Calculated properties

GaAlS3 (Cc, no. 9)
functional: r²SCAN
hole conductivity effective mass (directional harmonic mean): 1.433 m0

RhAlCl6 (C2, no. 5)
functional: vdW-DF3-opt2
remark: doubtful
hole conductivity effective mass (directional harmonic mean): 2.652 m0

NiPtGeO6 (Cm, no. 8)
functional: LDA+U
remark: doubtful
hole conductivity effective mass (directional harmonic mean): 2.888 m0

Sc2InYN4 (P4mm, no. 99)
functional: mBJ
hole conductivity effective mass (directional harmonic mean): 0.466 m0

SrCa2Sb2 (P-3m1, no. 164)
functional: PBEsol
hole conductivity effective mass (directional harmonic mean): 0.410 m0
G_VRH: 17.17 GPa
aggregate Young's modulus Y (VRH): 43.83 GPa
C11: 59.90 GPa
C12: 27.14 GPa

TlPbBr3 (R3c)
functional: PBEsol
hole conductivity effective mass (directional harmonic mean): 0.422 m0
G_VRH: 4.28 GPa
aggregate Young's modulus Y (VRH): 12.03 GPa
C11: 29.52 GPa
C12: 21.90 GPa
C13: 18.84 GPa

Cs2Hg3Hf2S8 (P-1, no. 2)
functional: r2SCAN+rVV10
remark: doubtful
hole conductivity effective mass (directional harmonic mean): 4.464 m0

NaGaGeO4 (I-4, no. 82)
functional: r²SCAN
hole conductivity effective mass (directional harmonic mean): 2.662 m0

NaAlS2 (C2, no. 5)
functional: rSCAN
hole conductivity effective mass (directional harmonic mean): 1.939 m0

Pb2CdSSe2 (P-3m1, no. 164)
functional: PBEsol
hole conductivity effective mass (directional harmonic mean): 0.287 m0
G_VRH: 24.62 GPa
aggregate Young's modulus Y (VRH): 65.17 GPa
C11: 92.53 GPa
C12: 45.45 GPa

KGeAs (P6_3mc, no. 186)
functional: r²SCAN
hole conductivity effective mass (directional harmonic mean): 0.322 m0

Na3Ag2F4Br (Cm, no. 8)
functional: PBEsol
remark: doubtful
hole conductivity effective mass (directional harmonic mean): 2.551 m0